Calculated properties

formula  space group  case  functional  remark  result
caesium triiodide  #62  (001) face, thickness t = 10.1 Å  HSE06 hybrid DFT  -  ionization energy 6.48 eV
Ga3Al2As4P  Cm  -  DFT (PBE)  -  calculated electronic band gap 0.93 eV
cubic gallium(III) arsenide  -  neutral copper interstitial defect, Ga-rich environment, 32 atoms per supercell  r2SCAN meta-GGA  doubtful  E$_{f}$ 2.36 eV
CuSnO$_{2}$  #99  -  r2SCAN meta-GGA  -  N(E) within ~0.2 eV of E$_{F}$ 0.297 states/eV per atom; average v$_{F}$ 4.352 10⁵ m/s
ordered GaSb$_{0.75}$P$_{0.25}$  #215  -  PET-MAD-S 1.6 (machine-learned potential)  -  VRH shear modulus G 32.20 GPa; aggregate Young's modulus Y (VRH) 80.60 GPa; excess enthalpy over a mechanical mixture of F$\bar{4}$3m GaP and F$\bar{4}$3m GaSb 51.67 meV per atom; isotropic Poisson ratio (VRH) 0.252; theoretical Vickers hardness (H$_{v}$, empirical model) 4.862 GPa; speed of sound (longitudinal, polycrystalline) 4.286 km/s
SnGe2SiO8  Pm  -  MACE-MPA-0 (machine-learned potential)  -  compression modulus 212 GPa
Ga$_{2}$AlAsSb$_{2}$  #44  (100) face, thickness t = 8.6 Å  HSE06@PBE  -  EA 3.89 eV
InGa4PSb4  Cm  (010) surface, 4.3 Å film  PBEsol+D3(BJ)  -  EA 3.67 eV